zinc-blende magnesium sulphide by r²SCAN with HSE06 band edges -> p-type Fermi-level pinning energy relative to the valence band maximum 0.51 eV, n-type Fermi-level limit below the conduction band edge -0.60 eV